DFT results

formula & space group & system & method & result \\
\hline
trigonal TaNb$_{2}$WC$_{2}$ & P3m1, No. 156 & P3m1 ordered phase, 40% dissimilar pairs & optB86b-vdW & DOS within ~0.4 eV of E$_{F}$ 0.369 states/eV per atom \\
hexagonal SbVS$_{4}$ & P$\bar{6}$m2, No. 187 & FM spin arrangement & PBE+D3(BJ) & DOS within ~0.4 eV of E$_{F}$ 0.503 states/eV per atom; spin polarization around the Fermi energy -17.01 %; highest spin moment of any atom 0.786 μ_B \\